Computed values

[BEEF-vdW] Al5Co6Ta in Cmmm, no. 65: magnetic moment = 0.2 μB per atom
[vdW-DF-C09] Mo2BaO6 in P-31m, no. 162: magnetic moment = 0.2 μB per atom